Calculated properties

[r2SCAN] chalcopyrite ZnSiSb₂, (110) face, 10.7 Å thin film: surface energy = 0.64 J/m²
[HSE06] Y₂RhNiAl [#44], (100) face, 8.2 Å thin film (remark: doubtful: it includes the strain energy of another functional's geometry): surface energy = 1.46 J/m²
[optB88-vdW] Ti₄C₂O [#12], (001) face, 4.6 Å thin film (remark: doubtful: it includes the strain energy of another functional's geometry): surface energy = 2.35 J/m²
[r2SCAN] Pd₅Au₇ [#12], (100) face, 6.4 Å thin film: surface energy = 1.39 J/m²
[HSE06] ScGaN2 [R-3m], (10-10) surface, 3.6 Å film: surface energy = 1.82 J/m²
[PET-MAD-S 1.6 (machine-learned potential)] Ag₃In [#59], (001) face, 15.3 Å thin film: surface energy = 0.78 J/m²
[r2SCAN] MnCo₅Ga₂ [#139], (100) face, 10.0 Å thin film: surface energy = 1.90 J/m²
[PBEsol] V2MoFe [Fm-3m], (110) surface, 6.2 Å film: surface energy = 3.19 J/m²